Computed values

1. amorphous InGaZnO4, Zn atom (neighbours O at 1.93, 1.94, 2.04 and 2.08 Å; nearest metal Zn at 2.90 Å; 2.61 Å from the defect) at interstitial H (charge +1; as a hydroxyl; nearest metals Zn at 2.3 Å, Ga at 2.5 Å, Zn at 2.6 Å, Ga at 2.7 Å and Zn at 3.4 Å): DFT-r2SCAN (remark: such values missed their lab check; a learned potential made the glass) ⁶⁷Zn NQCC (C_Q) -31.2 MHz, EFG asymmetry parameter η 0.22